Calculated properties

## the gas-phase insertion RuCl2(CO)3 + SiF2 → Ru(SiClF2)Cl(CO)3
CCSD(T)//ωB97X-D3(BJ) (ωB97X-V for some structures) results
remark: the same calculation in ωB97M-V missed its lab check on activation energies; part of the path wasn't followed, so the barrier may be higher; its basis overbinds saddles with such heavy atoms, so the barrier is probably too low
TS enthalpy at 298 K relative to separated reactants (singlet pathway, step 2 of 2): -228.9 kJ/mol